Simulation summary

PBE run on Tm2MgS4 thiospinel finished: density = 4.82 g cm⁻³, energy relative to competing phases = -6 meV per atom
r2SCAN run on Ta5Si3N (P63/mcm) finished: density = 12.93 g cm⁻³, energy relative to competing phases = 57 meV per atom, cohesive energy of the solid = 7.26 eV per atom, DOS(EF) = 0.33 per eV per atom
r²SCAN+D4 run on P2S8 (C2/c) finished: density = 2.07 g cm⁻³, energy relative to competing phases = 98 meV per atom
r²SCAN+U run on monoclinic Li2NiTcO4 (P2/c) finished: density = 5.28 g cm⁻³
r²SCAN+rVV10 run on orthorhombic K2Al2As2O7 (Imm2) finished: density = 2.97 g cm⁻³, cohesive energy of the solid = 5.04 eV per atom
r2SCAN run on tetragonal LiPt2Zn (P4/mmm) finished: density = 14.43 g cm⁻³, cohesive energy of the solid = 4.21 eV per atom, DOS(EF) = 0.27 per eV per atom
optB86b-vdW run on orthorhombic SnO (Pca21) finished: density = 5.82 g cm⁻³, energy relative to competing phases = 22 meV per atom; vs measured: SnO (P4/nmm): density = 6.5 g/cm³
r2SCAN run on TaMnNi2 (I-4m2) finished: density = 11.42 g cm⁻³, energy relative to competing phases = 110 meV per atom, cohesive energy of the solid = 5.30 eV per atom, DOS(EF) = 0.63 per eV per atom
r²SCAN+D4 run on triclinic P8Se12 (P-1) finished: density = 3.46 g cm⁻³, energy relative to competing phases = 53 meV per atom
PBE run on ilmenite FeTiO3 (R-3) finished: density = 4.80 g cm⁻³, energy relative to competing phases = 72 meV per atom, cohesive energy of the solid = 6.11 eV per atom, DOS(EF) = 0.48 per eV per atom; vs measured: density = 4.786 g/cm³ (ilmenite, 293 K)
r2SCAN run on trigonal KAlW2O8 (P-3m1) finished: density = 4.96 g cm⁻³, energy relative to competing phases = 11 meV per atom, cohesive energy of the solid = 6.15 eV per atom
r2SCAN run on hexagonal SrZn5 (P6/mmm) finished: density = 6.31 g cm⁻³, energy relative to competing phases = 27 meV per atom, cohesive energy of the solid = 1.76 eV per atom, DOS(EF) = 0.33 per eV per atom
r²SCAN+U run on monoclinic CsMoBr3 (C2/c) finished: density = 4.30 g cm⁻³, energy relative to competing phases = 101 meV per atom
r2SCAN run on Mn6PdAu2 (I4/mmm) finished: density = 9.86 g cm⁻³, energy relative to competing phases = 66 meV per atom, cohesive energy of the solid = 3.65 eV per atom, DOS(EF) = 0.47 per eV per atom
r2SCAN run on monoclinic NaEr(PO4)F (C2/m) finished: density = 5.39 g cm⁻³, energy relative to competing phases = 4 meV per atom
r²SCAN+U run on rhombohedral BaNi2V2O8 (R-3) finished: density = 4.88 g cm⁻³
r2SCAN run on NaLu5S8 (C2/m) finished: density = 5.87 g cm⁻³, energy relative to competing phases = 27 meV per atom, cohesive energy of the solid = 5.55 eV per atom
r2SCAN run on hexagonal Mn4Ni3Cu3Ge2 (P-6m2) finished: density = 7.85 g cm⁻³, energy relative to competing phases = 0 meV per atom, cohesive energy of the solid = 4.08 eV per atom, DOS(EF) = 0.57 per eV per atom
PBE run on monoclinic Ba2Lu2O4Te (P21/c) finished: density = 6.72 g cm⁻³, energy relative to competing phases = 45 meV per atom, cohesive energy of the solid = 5.90 eV per atom
PBE+U run on PbNiO3 (Pnma) finished: density = 8.66 g cm⁻³
r2SCAN run on tetragonal KIF4 (I4/mcm) finished: density = 3.52 g cm⁻³, energy relative to competing phases = -2 meV per atom, cohesive energy of the solid = 2.98 eV per atom
r2SCAN run on tetragonal ThZnSbN (P4/nmm) finished: density = 8.48 g cm⁻³, energy relative to competing phases = -67 meV per atom, cohesive energy of the solid = 4.85 eV per atom
PBE run on cubic LuIrC (P213) finished: density = 14.18 g cm⁻³, energy relative to competing phases = 179 meV per atom, cohesive energy of the solid = 6.87 eV per atom, DOS(EF) = 0.31 per eV per atom
r2SCAN run on trigonal NaScF4 (P3) finished: density = 3.79 g cm⁻³, cohesive energy of the solid = 5.25 eV per atom